{"formula": "LaIn2Sn", "sg": "P4/mmm", "xc": "r2SCAN", "mean density of states in a window of roughly ±0.2 eV centred on E_F [states/eV per atom]": 0.501, "Hill shear modulus [GPa]": 27.42, "E_VRH [GPa]": 70.76, "C11 [GPa]": 90.00, "C12 [GPa]": 46.15, "C13 [GPa]": 37.98}
{"formula": "GaIn2BN4", "sg": "Pm", "xc": "r2SCAN", "hole effective mass (harmonic mean over directions) [m0]": 0.343}